Cd2PbSe3 (space group Imm2, no. 44) | MS1 | volume 32.5 Å^3/atom